1. monoclinic hafnium dioxide, Ni<sub>Hf</sub> center, charge 0, spin 1, about C1 symmetry, nucleus: Hf with 7 O at 2.04 to 2.25 Å, 3.82 Å from the atom with the most spin: HSE (remark: hardly checked against measurements for such a metal; the ground state is unsure; the isotropic part lacks core polarization) hafnium-177 hyperfine interaction tensor eigenvalue closest to zero -7.50 MHz, ¹⁷⁷Hf A-tensor eigenvalue of intermediate magnitude -7.86 MHz, ¹⁷⁷Hf principal hyperfine coupling constant (largest in magnitude) -8.64 MHz